hydroxylated (-111) surface of monoclinic ZrO2, with 4.5 bridging OH groups per nm², reaction SiMe3(NMe2) → SiMe3* + NMe2* (SiMe3(NMe2) = (dimethylamino)trimethylsilane), 1.33 nm² cell
functional: r2SCAN+rVV10
remark: the saddle may be that of another motion
Bader charge of the reacting Zr atom at the transition state: 2.68 e
Bader charge of the reacting O atom at the transition state: -1.37 e
Bader charge of the reacting Si atom at the transition state: 2.99 e
Bader charge of the reacting N atom at the transition state: -1.32 e